Simulation summary

When NbN (Fm-3m) (in shear on (110) along [001], other stresses relaxed) is calculated with DFT (PBEsol) (remark: the same calculation in r2SCAN missed its lab check; in r2SCAN the structure is unstable, or nearly so, even before it's strained; another distortion may set in much earlier; the structure may change to another form before the highest stress; earlier instabilities weren't tested), the theoretical shear strength at the first true-stress peak is 61.5 GPa.
We ran DFT (r2SCAN) on cubic Ru (Fm-3m) (sheared along [1-10] on (111), cell otherwise free to relax) (remark: this method missed its lab check; in r2SCAN an instability sets in before the peak) and found that its theoretical shear strength at the first true-stress peak is 26.6 GPa and its ratio of ideal shear strength to shear modulus is 0.174.
We ran HSE06 on r²SCAN geometries on HfO2 (Pca21) (polar orthorhombic structure, axes b < c < a, in shear on (001) along [010], other stresses relaxed) (remark: the same calculation in r2SCAN missed its lab check) and found that its ideal shear strength (estimated at the r2SCAN peak strain) is 9.56 GPa.
When cubic InAs (F-43m) (sheared along [11-2] on (111), cell otherwise free to relax) is calculated with DFT (r2SCAN) (remark: this method missed its lab check), the theoretical shear strength at the first true-stress peak is 3.81 GPa and the ratio of ideal shear strength to shear modulus is 0.168.
When cubic AlAs (F-43m) (sheared along [1-10] on (110), cell otherwise free to relax) is calculated with HSE06 on r²SCAN geometries (remark: the same calculation in r2SCAN missed its lab check; a rough estimate, from a coarse k-mesh; another distortion may set in much earlier), the ideal shear strength (estimated at the r2SCAN peak strain) is 7.97 GPa.
We ran DFT (r2SCAN) on hexagonal InN (P63mc) (wurtzite, (10-10)[-12-10] shear, all other stress components relaxed) (remark: this method missed its lab check) and found that its theoretical shear strength at the first true-stress peak is 9.08 GPa and its ratio of ideal shear strength to shear modulus is 0.161.
We ran DFT (PBEsol) on cubic NiAl (Pm-3m) (sheared along [1-10] on (110), cell otherwise free to relax) (remark: the same calculation in r2SCAN missed its lab check; in r2SCAN an instability sets in before the peak) and found that its theoretical shear strength at the first true-stress peak is 20.5 GPa.
We ran DFT (r2SCAN) on cubic Mo3Al (Pm-3n) (structure type Cr3Si, shear plane (011), shear direction [100], other σij = 0) (remark: this method missed its lab check) and found that its theoretical shear strength at the first true-stress peak is 24.6 GPa and its ratio of ideal shear strength to shear modulus is 0.220.
When orthorhombic Si2N2O (Cmc21) (Si2N2O-type (a > b > c), shear in the [110] direction on the (001) plane, remaining stresses relaxed to zero) is calculated with DFT (r2SCAN) (remark: this method missed its lab check), the theoretical shear strength at the first true-stress peak is 19.2 GPa and the ratio of ideal shear strength to shear modulus is 0.252.
When cubic Ni (Fm-3m) (sheared along [1-10] on (111), cell otherwise free to relax) is calculated with DFT (PBEsol) (remark: this method missed its lab check), the theoretical shear strength at the first true-stress peak is 7.22 GPa and the ratio of ideal shear strength to shear modulus is 0.086.
When MoS2 (P63/mmc) (2H polytype, in shear on (0001) along [2-1-10], other stresses relaxed) is calculated with r²SCAN+rVV10 (remark: this method missed its lab check), the theoretical shear strength at the first true-stress peak is 0.65 GPa and the ratio of ideal shear strength to shear modulus is 0.042.
We ran RPBE on cubic BAs (F-43m) (shear plane (111), shear direction [11-2], isotropic tension held at 2 GPa, remaining stresses relaxed, with the hydrostatically expanded crystal as the stress and strain reference) (remark: not checked against measurements; another distortion may set in much earlier) and found that its theoretical shear strength at the first true-stress peak is 18.0 GPa and its engineering shear strain γ at the ideal shear strength is 42 %.
We ran HSE06 on r²SCAN geometries on tetragonal TiO2 (P42/mnm) (rutile-type, [010] shear of (001) planes, otherwise stress-free) (remark: the same calculation in r2SCAN missed its lab check; in r2SCAN an instability sets in before the peak) and found that its ideal shear strength (estimated at the r2SCAN peak strain) is 37.5 GPa.